Simulation summary

compound & symmetry & functional & remark & mixing energy relative to SnTe and BaTe in the Fm-3m structure [meV per atom] \\
\hline
BaSn3Te4 & Pm-3m & HSE06 & doubtful: it includes the strain energy of another functional's geometry & 97.54 \\